First-principles data

crystal  system  functional  remark  O K-edge σ_abs at peak 1 of 2 [Mb]  O K-edge XAS intensity at the top of peak 2 of 2 (as a cross section) [Mb]
amorphous Ga-Zn oxide (Ga:Zn = 1:2)  O atom (of a hydroxyl; neighbours Ga at 1.89 Å (which has 4 O), Zn at 2.03 Å (4 O); H at 0.999 Å; 1.0 Å from the defect) at interstitial H (charge +1; as a hydroxyl; nearest metals Ga at 2.4 Å, Zn at 2.4 Å, Zn at 2.5 Å, Zn at 2.9 Å and Zn at 3.0 Å), 1 eV broadening, energy scale calibrated to ZnO's measured peak  LAK with a full core hole on r²SCAN geometries  not checked against measurements; a learned potential made the glass; includes a lasting rearrangement of the glass  1.27  0.58
amorphous In-Ga-Zn oxide (In:Ga:Zn = 2:1:3)  O atom (of a hydroxyl; neighbours Ga at 1.91 Å (which has 4 O), Zn at 2.23 Å (5 O), In at 2.30 Å (6 O); H at 1.012 Å; 1.01 Å from the defect) at interstitial H (charge +1; as a hydroxyl; nearest metals Ga at 2.2 Å, Zn at 2.4 Å, Zn at 2.6 Å, Ga at 2.9 Å and In at 2.9 Å), 1 eV broadening, energy scale calibrated to ZnO's measured peak  r²SCAN with half a core hole  not checked against measurements; a learned potential made the glass  0.93  1.48